Simulation summary

PBE0-D3(BJ)//ωB97X-D3(BJ) gives the gas-phase dissociative electron attachment e⁻ + LaH(vinyl)2 → LaH(vinyl)⁻ + C2H3 (remark: not checked against measurements) a thermochemical threshold energy at 0 K of 2.68 eV.
r²SCAN-D4//ωB97X-D3(BJ) gives the gas-phase dissociative electron attachment e⁻ + Et2S2 → CH3CH2SSCH2 + CH3⁻ (parent molecule: diethyl disulfide) (remark: not checked against measurements) a thermochemical threshold energy at 0 K of 3.33 eV.
r²SCAN-D4//ωB97X-D3(BJ) gives the gas-phase dissociative ionization e⁻ + Se(NCO)2 → Se(NCO) + NCO⁺ + 2 e⁻ (remark: not checked against measurements) a thermochemical threshold energy at 0 K of 14.12 eV.
ωB97M-V//ωB97X-D3(BJ) predicts that the formation of the CF2ICFI⁺/F⁻ ion pair in electron collisions with free CF2ICF2I molecules (parent molecule: tetrafluoro-1,2-diiodoethane) (remark: not checked against measurements) has a thermochemical threshold energy at 0 K of 9.61 eV.
B2GP-PLYP-D3(BJ)//ωB97X-D3(BJ) predicts that the gas-phase dissociative electron attachment e⁻ + CH2FCHF → CHF=CHF + H⁻ (parent molecule: 1,2-difluoroethyl radical) (remark: not checked against measurements) has a thermochemical threshold energy at 0 K of 1.11 eV.
B2GP-PLYP-D3(BJ)//ωB97X-D3(BJ) gives the dissociative attachment process e + SbOCl → O + SbCl⁻ in the gas phase (remark: not checked against measurements) a thermochemical threshold energy at 0 K of 3.06 eV.
ωB97M-V//ωB97X-D3(BJ) gives the gas-phase dissociative electron attachment e⁻ + CF3C≡CH → CF3 + C2H⁻ (parent molecule: 3,3,3-trifluoropropyne) (remark: not checked against measurements) a thermochemical threshold energy at 0 K of 2.37 eV.
B2GP-PLYP-D3(BJ)//ωB97X-D3(BJ) predicts that the gas-phase electron-impact dissociative ionization MoHCl + e⁻ → H⁺ + MoCl + 2e⁻ (remark: not checked against measurements) has a thermochemical threshold energy at 0 K of 15.98 eV.
r²SCAN-D4//ωB97X-D3(BJ) predicts that the gas-phase dissociative electron attachment e⁻ + VCl3I → VCl2I⁻ + Cl (remark: not checked against measurements) has a thermochemical threshold energy at 0 K of 0.69 eV.
ωB97M-V//ωB97X-D3(BJ) predicts that the gas-phase dissociative electron attachment e⁻ + Mo(C4H6)(CO) → Mo(CO)⁻ + 1,3-C4H6 (ligand: butadiene) (remark: not checked against measurements; a ground state's spin is unsure; spin-contaminated) has a thermochemical threshold energy at 0 K of 1.96 eV.
B2GP-PLYP-D3(BJ)//ωB97X-D3(BJ) gives the formation of the ZrCl⁺/Cl⁻ ion pair in electron collisions with free ZrCl2 molecules (remark: not checked against measurements) a thermochemical threshold energy at 0 K of 8.40 eV.
B2GP-PLYP-D3(BJ)//ωB97X-D3(BJ) predicts that the gas-phase dissociative ionization e⁻ + FeCpEt(CO) → FeCp(CO)⁺ + C2H5 + 2 e⁻ (remark: not checked against measurements; a ground state's spin is unsure) has a thermochemical threshold energy at 0 K of 9.43 eV.
PBE0-D3(BJ)//ωB97X-D3(BJ) gives Co(CO)⁻ formation from gaseous Co(CO)2 by electron-induced dipolar dissociation with loss of CO⁺ (remark: not checked against measurements; the double hybrid and the other functionals disagree) a thermochemical threshold energy at 0 K of 14.99 eV.
ωB97M-V//ωB97X-D3(BJ) predicts that the dissociative attachment process e + SiFClI2 → F + SiClI2⁻ in the gas phase (remark: not checked against measurements) has a thermochemical threshold energy at 0 K of 3.06 eV.
r²SCAN-D4//ωB97X-D3(BJ) predicts that the gas-phase electron-impact dissociative ionization SeO(OH)2 + e⁻ → O⁺ + Se(OH)2 + 2e⁻ (remark: not checked against measurements) has a thermochemical threshold energy at 0 K of 17.98 eV.
ωB97M-V//ωB97X-D3(BJ) gives the gas-phase electron-impact dissociative ionization e + GeCl2Br → GeCl2⁺ + Br + 2e (remark: not checked against measurements) a thermochemical threshold energy at 0 K of 11.39 eV.
ωB97M-V//ωB97X-D3(BJ) predicts that the PtO + F⁻ channel of DEA to gaseous PtOF (remark: not checked against measurements; a ground state's spin is unsure) has a thermochemical threshold energy at 0 K of 0.70 eV.
r²SCAN-D4//ωB97X-D3(BJ) predicts that the electron-induced gas-phase heterolysis of NiPr to CH3CHN⁺ and CH3⁻ with rearrangement of the cation (parent molecule: isopropylnitrene) (remark: not checked against measurements) has a thermochemical threshold energy at 0 K of 7.48 eV.
B2GP-PLYP-D3(BJ)//ωB97X-D3(BJ) gives the gas-phase ion-pair formation e⁻ + AsFCl → AsCl⁺ + F⁻ + e⁻ (remark: not checked against measurements) a thermochemical threshold energy at 0 K of 9.88 eV.
r²SCAN-D4//ωB97X-D3(BJ) predicts that the gas-phase dissociative ionization e⁻ + TiCl3(OPh) → TiCl3 + OPh⁺ + 2 e⁻ (remark: not checked against measurements) has a thermochemical threshold energy at 0 K of 12.19 eV.
B2GP-PLYP-D3(BJ)//ωB97X-D3(BJ) gives the gas-phase dissociative electron attachment e⁻ + c-C6H12 → C6H11⁻ (SMILES [CH]1CCCCC1) + H (parent molecule: cyclohexane) (remark: not checked against measurements) a thermochemical threshold energy at 0 K of 4.17 eV.
r²SCAN-D4//ωB97X-D3(BJ) predicts that the gas-phase ion-pair formation e⁻ + tBuSH → (CH3)2CSH⁺ + CH3⁻ + e⁻ (parent molecule: tert-butanethiol) (remark: not checked against measurements) has a thermochemical threshold energy at 0 K of 9.71 eV.
CCSD(T)//ωB97X-D3(BJ) gives e + Ir(NH2) → Ir+ + NH2- + e (ion-pair production, gas phase) (remark: not checked against measurements; a ground state's spin is unsure) a thermochemical threshold energy at 0 K of 11.05 eV.
ωB97M-V//ωB97X-D3(BJ) predicts that the gas-phase dissociative ionization e⁻ + MoCpCl(CO) → MoCp(CO) + Cl⁺ + 2 e⁻ (remark: not checked against measurements; a ground state's spin is unsure) has a thermochemical threshold energy at 0 K of 17.52 eV.
CCSD(T)//ωB97X-D3(BJ) predicts that the gas-phase dissociative ionization e⁻ + GeH2(OMe) → GeH2⁺ (as loosely held pieces) + OCH3 + 2 e⁻ (remark: not checked against measurements) has a thermochemical threshold energy at 0 K of 11.55 eV.
r²SCAN-D4//ωB97X-D3(BJ) predicts that the gas-phase ion-pair formation e⁻ + BMe2(NHtBu) → BMe(NHtBu)⁺ + CH3⁻ + e⁻ (remark: not checked against measurements) has a thermochemical threshold energy at 0 K of 9.71 eV.
CCSD(T)//ωB97X-D3(BJ) gives the gas-phase ion-pair formation e⁻ + Zr(NMe2)(OH)2 → Zr(NMe2)(OH)⁺ + OH⁻ + e⁻ (remark: not checked against measurements) a thermochemical threshold energy at 0 K of 9.67 eV.
PBE0-D3(BJ)//ωB97X-D3(BJ) predicts that the gas-phase dissociative electron attachment e⁻ + MoCl4(NEtMe) → MoCl4 + NEtMe⁻ (remark: not checked against measurements) has a thermochemical threshold energy at 0 K of 1.26 eV.
B2GP-PLYP-D3(BJ)//ωB97X-D3(BJ) gives the gas-phase dissociative electron attachment e⁻ + TiCl2(OtBu) → TiCl(OtBu) + Cl⁻ (remark: not checked against measurements) a thermochemical threshold energy at 0 K of 1.26 eV.
B2GP-PLYP-D3(BJ)//ωB97X-D3(BJ) predicts that the gas-phase dissociative electron attachment e⁻ + α-terpinene → C7H9 (SMILES CC1=CC=[C]CC1) + iPr⁻ (parent molecule: 1-isopropyl-4-methyl-1,3-cyclohexadiene) (remark: not checked against measurements) has a thermochemical threshold energy at 0 K of 4.60 eV.
PBE0-D3(BJ)//ωB97X-D3(BJ) predicts that the gas-phase dissociative electron attachment e⁻ + MnMe(CO) → Mn(CO) + CH3⁻ (remark: not checked against measurements; a structure keeps a stray imaginary mode; a ligand is only loosely held, with no true bond) has a thermochemical threshold energy at 0 K of 2.52 eV.
r²SCAN-D4//ωB97X-D3(BJ) gives OH⁻ formation from PO2(OH) by gas-phase DEA with loss of neutral PO2 (remark: not checked against measurements) a thermochemical threshold energy at 0 K of 2.72 eV.